MgNH [P6/m], (11-20) surface, terminated by 2 H, with MgNH beneath, from the bulk band edges by r2SCAN -> E_vac − E_CBM 2.2 eV
MgZnO2 (magnesium zinc oxide) [Pmc21], (110) surface, MgZnO2-terminated, with MgZnO2 beneath, from the bulk band edges by r2SCAN -> E_vac − E_CBM 3.3 eV
BaYAgO3 (barium yttrium silver oxide) [P21/m], (100) surface, Ba-terminated, with O beneath, from the bulk band edges by r2SCAN -> E_vac − E_CBM -0.7 eV
LaSi2P6 [Cmc21], (110) surface, ending in 2 P over SiP2, from the bulk band edges by HSE06 -> E_vac − E_CBM 3.9 eV
Sb8Se3S9 [P-1], (001) surface, Se-terminated, with S, 2 Sb, 2 S and 2 S beneath, from the bulk band edges by HSE06 -> E_vac − E_CBM 4.0 eV
Ba2AgP2O8 [C2/m], (20-1) surface, Ba-terminated, with O beneath, from the bulk band edges by r2SCAN -> E_vac − E_CBM 3.6 eV
pyrite-type SnO2 [Pa-3], (100) surface, O-terminated, with Sn beneath, from the bulk band edges by HSE06 -> E_vac − E_CBM 6.5 eV [experimental value: SnO2 (rutile, P42/mnm): electron affinity = 4.5 eV (approximate, from conduction band minimum versus vacuum)]
Zn2Ni3O8 (zinc nickel oxide) [P63mc], (10-10) surface, terminated by a half-occupied layer of O, with O beneath, from the bulk band edges by HSE06 -> E_vac − E_CBM 6.1 eV
Ga2Cu2Se3S [C2], (11-1) surface, Cu-terminated, with GaSe2 beneath, from the bulk band edges by r2SCAN -> E_vac − E_CBM 4.4 eV
AlZnPS [R3m], (11-20) surface, AlZnPS-terminated, with AlZnPS beneath, from the bulk band edges by HSE06 -> E_vac − E_CBM 3.3 eV
CuAs2 (copper arsenide) [P21/c], (100) surface, Cu-terminated, with As beneath, from the bulk band edges by r2SCAN -> E_vac − E_CBM 3.7 eV
AlYCO [P63mc], (10-10) surface, terminated by a half-occupied layer of Al2O2, with YC beneath, from the bulk band edges by r2SCAN -> E_vac − E_CBM 2.1 eV
Bi2Ba2O2S3 [C2/m], (20-1) surface, S-terminated, with Bi beneath, from the bulk band edges by HSE06 -> E_vac − E_CBM 3.0 eV
LiNb3O8 (lithium niobium oxide) [P21/c], (101) surface, terminated by 4 O, with 4 O and LiNb3 beneath, from the bulk band edges by r2SCAN -> E_vac − E_CBM 5.2 eV
SrV4O9 [P4/n], (100) surface, ending in O over VO, from the bulk band edges by HSE06 -> E_vac − E_CBM 4.2 eV
RbC2N7O6 [P-1], (100) surface, ending in half a plane of O over O, from the bulk band edges by r2SCAN -> E_vac − E_CBM 4.9 eV